Computed values

Calculations on the reaction Si-O + HCl → Si-Cl + H-O of one molecule with one Si-O bond in Si32P4O74 supercell representing PSG with Si/P = 8 (a single typical 1.61 Å bond between the attacked Si (bound to 4 O) and the leaving O (bound to 2 Si, bond angle 158°)) with transition-state theory on r²SCAN+rVV10 (remark: not checked against measurements; the glass is a bond-switching model; no tunnelling or back reaction) yield a decadic logarithm of the kinetic prefactor in s⁻¹ with the zero-point vibrational term at 25 °C of 11.5, a log10(k/s⁻¹) at 400 °C, with the molecule already next to the bond of -4.6, a log10 per-bond rate (s⁻¹, equilibrated with 1 bar of gas, 400 °C) of -9.5, a decadic logarithm of the kinetic prefactor in s⁻¹ with the zero-point vibrational term at 400 °C of 11.7, a log10(k/s⁻¹) at 900 °C, with the molecule already next to the bond of 2.4 and a log10 per-bond rate (s⁻¹, equilibrated with 1 bar of gas, 900 °C) of -3.2.
Calculations on the gas-phase abstraction reaction of H atoms with RhCl(CO)2 to give Rh(CO)2 and HCl with transition-state theory with Eckart tunneling on ωB97M-V//ωB97X-D3(BJ) (remark: not checked against measurements; in ωB97M-V at 300 °C it's limited by collisions, so only an upper bound; part of the path wasn't followed, so the barrier may be higher; overstated, as the saddle lies below the reactants) yield a common logarithm of the limiting high-pressure reaction probability per collision at 100 °C of 0.0, a common logarithm of the limiting high-pressure reaction probability per collision at 200 °C of 0.0, a common logarithm of the limiting high-pressure reaction probability per collision at 300 °C of 0.0 and a common logarithm of the limiting high-pressure reaction probability per collision at 400 °C of 0.0.